DFT results

Se on Si's site next to a vacancy of Si in diamond cubic Si (Fd-3m) (charge 0, spin 1, about C3v symmetry, nucleus: Si with 3 Si at 2.35 to 2.37 Å, with the most spin, mean of 3 alike) was studied in HSE06 (remark: the ground state is unsure; the isotropic part lacks core polarization), where its ²⁹Si A-tensor principal component of least magnitude equals -217 MHz, its intermediate-magnitude principal value of the ²⁹Si hyperfine tensor equals -218 MHz and its ²⁹Si A-tensor eigenvalue of greatest magnitude equals -273 MHz.

NiCp(NO) adsorbed on Ni-terminated δ-Ni2Si(100) (axes b < a < c) was studied in rev-vdW-DF2, where its ΔE_ZPE,ads equals -0.05 eV, its q_Bader(ads) equals -0.52 e, its Δφ on adsorption at 1.05 nm² per adsorbate equals -0.38 eV and its upper end of the adsorbate's harmonic vibrational spectrum equals 3103 cm⁻¹.

a free-standing (101) slab of polar orthorhombic (Pca21) Hf0.5Zr0.5O2 with 8 cation layers (polar c axis, alternating Hf and Zr planes, 1×2 supercell, 3 F⁻ adsorbed on the positive surface and 3 O replaced by F on the negative surface per 74 Å² cell) was studied in r2SCAN+rVV10 (remark: not checked against measurements), where its mean bond length of F bound to 1 cation (at the polarization's negative face) equals 1.92 Å, its mean Bader charge of F bound to 1 cation (at the polarization's negative face) equals -0.71 e, its mean d(M–F_2c) at the P⁻ surface equals 2.17 Å, its ⟨q_Bader⟩ of F bound to 2 cations at the P− face equals -0.79 e, its mean d(M–O_3c) at the P⁻ surface equals 2.13 Å and its ⟨q_Bader⟩ of O bound to 3 cations at the P− face equals -1.31 e.

A defect pair of oxygen substituting for nitrogen and an oxygen interstitial defect (O(N)–O(i)) in β-silicon nitride (charge 0, spin 1/2, on the N site with 3 Si at a mean 1.73 Å, about Cs symmetry, nucleus: Si with 4 N at 1.73 to 1.77 Å, 2.49 Å from the atom with the most spin) was studied in DD-PBE0 on HSE06 geometries (remark: the isotropic part lacks core polarization), where its Si-29 contact hyperfine constant equals -2.64 MHz and its axial component b of the ²⁹Si hyperfine tensor (A∥ = a + 2b) equals -0.58 MHz.